monoclinic BiSbAsPO8 (Pm, #6) by SevenNet-l3i5 (machine-learned potential) (remark: doubtful: the cell and its end members may not have kept one structure) → energy relative to the composition-weighted average of BiSbAs2O8 and BiSbP2O8 in their Pm forms 9.200 meV per atom
C54 titanium disilicide, (001) biaxial strain, ε∥ = +2.4% by DFT (PBEsol) → near-Fermi-level density of states (DOS, window half-width ≈ 0.4 eV) 0.353 states/eV per atom
ScGa (Pm-3m), (110) surface, 14.2 Å film by DFT (PBEsol) (remark: doubtful: it includes the strain energy of another functional's geometry) → surface energy per unit area 1.3 J/m^2
cubic Cu3Pt (Pm-3m, #221), neutral Cu vacancy (V_Cu), Cu-rich environment, 32 atoms per supercell by DFT (PBEsol) → E_form 1.5 eV
rhombohedral antimony telluride, Te-site Se (Se_Te) (3-fold site), 1-in-21 replacement by DFT-LDA → substitution energy E_sub -0.1 eV
AuCuSn8 (C222), (010) surface, 5.8 Å film by DFT (PBEsol) → mean nearest-neighbour (NN) spacing 2.721 angstrom, separation of the film's two opposite outermost atomic planes 2.755 angstrom, smallest interatomic separation 2.707 angstrom
rhombohedral CaMg3O8 (R-3, #148), neutral Mg vacancy (V_Mg), supercell of 24 atoms by DFT (PBE) → M_tot per cell 2 μB, largest on-site spin moment 0.317 μB
triclinic HfTi2NbN4 (P-1, #2), neutral antisite Hf on the Ti sublattice (Hf_Ti), 32-atom simulation cell, with respect to the elemental phases by r2SCAN meta-GGA (remark: doubtful) → E_form 0.0 eV
tetragonal Mg2ZnO3 (I4/mmm, #139) by DFT (PBEsol) → unit cell dimension a 2.996 angstrom, lattice parameter c 12.68 angstrom
(001)-oriented monoclinic CaMgO4 surface (P21/c, #14), 7.8 Å thick film by MACE-MPA-0+D3(BJ) (machine-learned potential) → surface energy per unit area 0.9 J/m^2
titanium nitride (TiN), (110) thin film, film thickness ~9 Å by DFT (PBE) → unit cell dimension a 3.005 angstrom, cell parameter along the b axis 4.249 angstrom, mean nearest-neighbour (NN) spacing 2.050 angstrom, thickness between the outermost atoms 7.448 angstrom
trigonal Ga3AsSb2 (P3m1, #156), Ga-site Zn (Zn_Ga) (next to 3 As and 1 Sb), 1-in-12 replacement by DFT-LDA → near-Fermi-level density of states (DOS, window half-width ≈ 0.4 eV) 0.135 states/eV per atom